First-principles data

Task: estimate the HSE06-D3(BJ)//r2SCAN+rVV10 result for the etch step (*O)3SiF + HF(g) + HF(g) → (*O)2SiF2 + *OH + HF(g) (HF breaking the Si-O back bond, with a second HF as the proton's relay) on α-cristobalite SiO2(101) with 4.9 F per nm² (1.63 nm² cell) (remark: r2SCAN+rVV10 missed its lab check on barriers).
Answer: activation barrier (from the adsorbed state) 1.05 eV, transition-state energy (relative to the separated reactants) 0.46 eV and reverse barrier (from the adsorbed products) 0.57 eV

Task: estimate the rev-vdW-DF2//r2SCAN+rVV10 result for the reaction C2H5O* → C2H4 + OH* at a full inhibitor layer of ethanol (bound by EtOH → C2H5O* + ½ H2; 6.7 per nm²) on clean tungsten (110) surface (1.48 nm² surface unit cell) (remark: r2SCAN+rVV10 missed its lab check on layers' densities and losses).
Answer: activation barrier 0.99 eV, largest barrier from a minimum on the path itself 1.68 eV, reaction energy (to the adsorbed products) 0.39 eV, reaction energy (to the separated products) 0.77 eV and desorption energy of the gaseous product 0.38 eV

Task: estimate the HSE06-D3(BJ)//r2SCAN+rVV10 result for the reaction O-H* + AlMe2Cl → O-AlMeCl* + CH4 (first ligand exchange) on hydroxyl-covered α-Al2O3(0001) surface bearing 15.3 bridging OH groups nm⁻² (surface cell area 1.37 nm²) (remark: r2SCAN+rVV10 missed its lab check on barriers).
Answer: activation barrier (from the adsorbed state) 0.67 eV, transition-state energy (relative to the separated reactants) -1.45 eV and reverse barrier (from the adsorbed products) 1.50 eV

Task: estimate the HSE06-D3(BJ)//r2SCAN+rVV10 result for the reaction PH3(g) → PH2* + H* (dissociative adsorption) at the two atoms of one dimer (bare Si and bare Si) on clean silicon (001) 2×1 surface with one tin atom just beneath the site (surface cell area 2.36 nm²) (remark: r2SCAN+rVV10 missed its lab check on barriers; the adsorbed state is at another site).
Answer: activation barrier (from the adsorbed state) 0.88 eV